Calculations on C on O's site next to N on O's site in beta-Ga2O3 (space group C2/m) (charge +3, at a 3-fold site of O, C1 symmetry, atom: the defect's N, with 1 C and 2 Ga as neighbours) with r2SCAN meta-GGA (remark: the structure may be metastable in r2SCAN) yield a largest wavenumber from the one-atom partial Hessian (rest of the lattice frozen) of 1064 cm⁻¹, a second-highest vibrational wavenumber from the single-atom partial Hessian (all other atoms frozen) of 640 cm⁻¹ and a single-atom vibrational frequency in the softest direction with all other atoms frozen of 401 cm⁻¹.

Calculations on Ba-doped polar orthorhombic ZrO₂ (Pca2₁) with Ba on 3.12% of cation sites and charge-compensating vacancies on 1.56% of O sites ((001) film at -2% biaxial strain, one quasi-random Zr31BaO63 cell, uniform polarization reversal with the polar and spacer layers swapping roles) with DFT-LDA (remark: not checked against measurements) yield a ΔE_sw (switching barrier) of 57.9 meV per formula unit, an energy of the switched state referenced to the as-built state, dopants staying on the same sites of 37.4 meV per formula unit and a spontaneous polarisation along c, taken as half the switched charge of 56.7 μC/cm2.

With PBE0-D3(BJ), we obtain for the gas-phase reaction BHBr2 → BBr + HBr (remark: not checked against measurements) an enthalpy of reaction at 298 K of 360.6 kJ mol⁻¹ and an entropy of reaction at 298 K and 1 bar of 132 J/(mol K).

With binary-encounter-Bethe (BEB) theory on Hartree-Fock orbitals with an ωB97M-V threshold, we obtain for gaseous Se(iPr) (name: isopropylselenium) (remark: not checked against measurements) a Maxwellian-averaged ionization rate coefficient at an electron temperature of 2 eV of 4.7e-16 m³/s, a Maxwellian-averaged ionization rate coefficient at an electron temperature of 3 eV of 3.3e-15 m³/s, a Maxwellian-averaged ionization rate coefficient at an electron temperature of 5 eV of 1.9e-14 m³/s and a Maxwellian-averaged ionization rate coefficient at an electron temperature of 10 eV of 9e-14 m³/s.